Compound	Symmetry	Theory	D_calc [g/cm³]	D(EF) [per eV per atom]
cubic SrTl7	Fm-3m	DFT (PBEsol)	10.95	0.55